DFT results

Task: estimate the optB88-vdW//r²SCAN+rVV10 result for the reaction OH* + BuSH → SBu* + H2O (BuSH = butanethiol) on a-HfO$_2$ with an OH site density of 6.7 sites/nm² (surface cell area 1.19 nm²) (remark: r2SCAN+rVV10 missed its lab check on barriers; one patch of a glass that a learned potential made).
Answer: activation barrier relative to the adsorbed state 0.65 eV and energy of the transition state with respect to the separated reactants -0.52 eV

Q: What does transition-state theory on ωB97M-V//r²SCAN+rVV10 give for the reaction O-H* + HfCl4 → O-HfCl3* + HCl at a full inhibitor layer of (tert-butyl)(dimethylamino)dimethylsilane (bound by SiMe2(tBu)(NMe2) + H* → SiC6H15* + C2H7N; 2.1 per nm²) on a-SiO$_2$ with an OH site density of 4.1 sites/nm² (10 Pa gas pressure, 1.45 nm² cell) (remark: not checked against measurements; one patch of a glass that a learned potential made; the slab has a lower form; with estimated vibrations)?
A: The lg(r$_{net}$ / s⁻¹) per site, competing pathways excluded, T = 150 °C is 0.1, the lg(r$_{net}$ / s⁻¹) per site, competing pathways excluded, T = 250 °C is -0.1 and the lg(r$_{net}$ / s⁻¹) per site, competing pathways excluded, T = 350 °C is -0.2.

Q: What does transition-state theory on r²SCAN+rVV10 give for the reaction [C4H11O3Si]H* + Ru(EtCp)2 → [C4H11O3Si]Ru(EtCp)* + EtCpH (Ru(EtCp)2 = bis(ethylcyclopentadienyl)ruthenium) at a full inhibitor layer of butyltrihydroxysilane (bound by Si(nBu)(OH)3 → SiC4H11O3* + ½ H2; 5.4 per nm²) on Cu(111) (clean surface) (10 Pa gas pressure, 1.48 nm² cell) (remark: not checked against measurements; from a constrained structure, not a true saddle; the reference layer relaxed to a lower form; with estimated vibrations)?
A: The log10 of the prefactor of the reaction from the adsorbed state in s⁻¹ at 250 °C is 13.9 and the common logarithm of the forward reaction rate coefficient (per second, from the adsorbed state) at 250 °C is -52.1.

Q: What does transition-state theory on rev-vdW-DF2//r²SCAN+rVV10 give for the reaction Ru(tmm)(CO)3 → C7H5O3Ru* + H* (by C-H scission; Ru(tmm)(CO)3 = tricarbonyl(trimethylenemethane)ruthenium) at a full inhibitor layer of (tert-butyl)(dimethylamino)dimethylsilane (bound by SiMe2(tBu)(NMe2) → SiC8H20N* + ½ H2; 1.9 per nm²) on Ru(0001) (clean surface) (10 Pa gas pressure, 1.57 nm² cell) (remark: not checked against measurements; an unconfirmed saddle; assumes that the H is carried off; the inhibitors move aside, over an unknown barrier; with estimated vibrations)?
A: The lg(r$_{net}$ / s⁻¹) per site, competing pathways excluded, T = 150 °C is -14.0, the lg(r$_{net}$ / s⁻¹) per site, competing pathways excluded, T = 250 °C is -11.6 and the lg(r$_{net}$ / s⁻¹) per site, competing pathways excluded, T = 350 °C is -9.9.

Task: estimate the transition-state theory on optB88-vdW//r²SCAN+rVV10 result for the reaction Ru(EtCp)(NC4H4) → C11H12NRu* + H* (by C-H scission, on the surface's metal atoms; Ru(EtCp)(NC4H4) = (ethylcyclopentadienyl)(pyrrolyl)ruthenium) at a full inhibitor layer of acetic acid (bound by AcOH → C2H3O2* + ½ H2; 5.6 per nm²) on bare TiN(100) (1.78 nm² cell, gas at 10 Pa) (remark: not checked against measurements; from a constrained structure, not a true saddle; its electronic state is in doubt; the final products' energy is unknown; with estimated vibrations).
Answer: lg(r$_{net}$ / s⁻¹) per site, competing pathways excluded, T = 150 °C -44.1, lg(r$_{net}$ / s⁻¹) per site, competing pathways excluded, T = 250 °C -35.9 and lg(r$_{net}$ / s⁻¹) per site, competing pathways excluded, T = 350 °C -30.2

Task: estimate the transition-state theory on r²SCAN+rVV10 result for MoCl5 adsorbed on a full inhibitor layer of butanal (bound by butanal → C4H7O* + ½ H2; 5.4 per nm²) on Pt(111) (clean surface) (10 Pa gas pressure, 1.67 nm² cell) (remark: not checked against measurements; the adsorbed precursor is ionized, so this holds only at about one per cell; the reference layer relaxed to a lower form; with estimated vibrations).
Answer: log10 of the equilibrium fractional coverage by the intact molecule at 400 °C, ignoring reactions -6.8

Q: What does r²SCAN+rVV10 give for the reaction Hf(NMe2)4 → C8H23HfN4* + H* (by C-H scission; Hf(NMe2)4 = tetrakis(dimethylamido)hafnium) at a full inhibitor layer of (dimethylamino)dimethyl(octyl)silane (bound by SiMe2(nOct)(NMe2) → SiC11H26N* + CH3*; 1.3 per nm²) on W(110) (clean surface) (surface cell area 1.48 nm²) (remark: not checked against measurements)?
A: The energy of the transition state with respect to the separated reactants is 0.25 eV, the activation barrier relative to the adsorbed state is 1.00 eV, the TS energy on the inhibited surface relative to that on the uninhibited surface, each at its best site is 3.86 eV and the energy change of reaction from isolated reactants to adsorbed products is -0.63 eV.

Q: What does r²SCAN+rVV10 give for the reaction [C5H14NSi]* + Ta(NtBu)(NMe2)3 → NMe2* + [C5H14NSi]Ta(NtBu)(NMe2)2* (Ta(NtBu)(NMe2)3 = (tert-butylimido)tris(dimethylamido)tantalum) at a full inhibitor layer of (dimethylamino)trimethylsilane (bound by SiMe3(NMe2) → SiC5H14N* + ½ H2; 2.0 per nm²) on Mo(110) (clean surface) (surface cell area 1.54 nm²) (remark: not checked against measurements; an unconfirmed saddle)?
A: The energy of the transition state with respect to the separated reactants is 1.57 eV and the activation barrier relative to the adsorbed state is 2.24 eV.

Task: estimate the HSE06-D3(BJ)//r²SCAN+rVV10 result for the reaction MoOCl4 → MoCl4* + O* on Si(100)-(2×1) surface with one NH$_2$ and one H per dimer and all NH$_2$ groups aligned on one side of the row (surface cell area 1.18 nm²) (remark: not checked against measurements).
Answer: reaction energy to the adsorbed products relative to the separated reactants (annealed surface) -3.67 eV

Task: estimate the ωB97M-V//r²SCAN+rVV10 result for the reaction SiMe2(NMe2)2 → SiMe2(NMe2)* + NMe2* (with one of the surface's OH pulled off it and onto the Si in the product's settled form, so that the unit has no bond to the surface; SiMe2(NMe2)2 = bis(dimethylamino)dimethylsilane) on amorphous Al2O3 with 7.2 OH per nm² (1.11 nm² cell) (remark: not checked against measurements; a product has no bond to the surface, and might desorb; one patch of a glass that a learned potential made; other bonds change too; the slab has a lower form).
Answer: reaction energy to the adsorbed products relative to the separated reactants (annealed surface) -1.42 eV

Q: What does r²SCAN+rVV10 give for the reaction RuCpEt(CO)2 → C9H9O2Ru* + H* (by C-H scission; RuCpEt(CO)2 = dicarbonyl(cyclopentadienyl)(ethyl)ruthenium) on OH-covered wurtzite CoO(0001) (5.7 bridging OH/nm²) as a model for the native oxide on Co (surface cell area 1.40 nm²)?
A: The H-O distance of the bond formed in the reaction, in the product geometry is 0.97 Å and the C-Co distance of the bond formed in the reaction, in the product geometry is 2.01 Å.